| compound | space group | method | remark | Mg2SiSe4–Mg2SiTe4 mixing energy (I-42m endmembers as reference) [meV per atom] |
|---|---|---|---|---|
| Mg2SiTe2Se2 | Fmm2, No. 42 | HSEsol+SOC | doubtful: it includes the strain energy of another functional's geometry | 7.915 |